Computed values

Q: What does r2SCAN give for a defect pair of a H interstitial defect and O-site F (Hᵢ–F_O) in zircon-type ZrSiO₄ (charge 0, C1 symmetry, local vibrational mode: the 4th highest of 4, a bend or wag of H across its bond to Si, in a phonon gap)?
A: The kinetic energy distribution (KED) fraction for the H atom in the defect is 0.55, the fraction of the mode's kinetic energy on a nearby O atom (larger contribution of 2 such atoms) is 0.12, the mode KE fraction on one Si (1.46 Å from defect H) is 0.10, the mode kinetic energy fraction on the smaller contributor of 2 nearby O atoms is 0.09, the normalized kinetic energy distribution (KED) weight in the mode for a neighboring O atom 2.53 Å away from the defect's F is 0.04 and the vibration angle of the defect's H atom with respect to the c-axis is 41 degrees.

Q: What does r2SCAN give for a defect pair of a Si antisite on the C site and Si-site Mg (SiC–MgSi) in 4H-carborundum (4H polytype, charge +3, Cs symmetry, local vibrational mode: the 4th highest of 4, mostly of atoms other than the defect's Si, in a phonon gap)?
A: The kinetic energy distribution (KED) fraction for the Si atom in the defect is 0.03.

Q: What does r2SCAN give for a defect pair of Zn-site Si and Zn-site Ag (SiZn–AgZn) in wurtzite zinc monoxide (charge +1, C1 symmetry, local vibrational mode: the 2nd highest of 5)?
A: The kinetic energy distribution (KED) fraction for the Si atom in the defect is 0.43, the normalized kinetic energy distribution (KED) weight in the mode for a neighboring O atom 1.67 Å away from the defect's Si is 0.30, the normalized kinetic energy distribution (KED) weight in the mode for a neighboring O atom 1.66 Å away from the defect's Si is 0.23 and the vibration angle of the defect's Si atom with respect to the c-axis is 90 degrees.

Q: What does r2SCAN give for C on O's site next to Ga on In's site in bixbyite In2O3 (space group Ia-3) (charge +4, C1 symmetry, local vibrational mode: the 3rd highest of 3 found about its light atoms, mainly a stretch of Ga-C) (remark: the defect has a further local mode, which wasn't calculated)?
A: The fraction of the mode's kinetic energy on an O atom 1.27 Å from the defect's C (larger fraction of 2 such atoms) is 0.35, the KE(O)/KE(mode) for O at 1.27 Å from defect C (lower ratio of 2 such atoms) is 0.34, the kinetic energy distribution (KED) fraction for the C atom in the defect is 0.29, the mode KE fraction on one Ga (1.91 Å from defect C) is 0.03 and the angle of the mode eigenvector to a ⟨100⟩ axis at the defect's carbon atom is 15 degrees.